Computed values

[PET-OMat-S (machine-learned potential)] Ga2NAs [P3m1]: mean atomic volume = 17.3 Å³ per atom
[PBE] CoCu [P63/mmc], (10-10) surface, 8.6 Å film: mean nearest-neighbour distance = 2.448 Å, slab thickness d between the centres of the outermost atoms = 7.706 Å, minimum nearest-neighbour distance = 2.400 Å
[optB88-vdW] half-Heusler TiPtGe(110) slab [F-43m], film thickness 12.5 Å: E_vac − E_CBM = 4.41 eV
[PBE] CoNi3Si8 [Cmmm], V_Ni⁰ defect (site 2 of 2), 24-site supercell, all Δμ = 0 relative to the elemental phases (remark: doubtful: it includes the strain energy of another functional's geometry): ΔE_f = 2.37 eV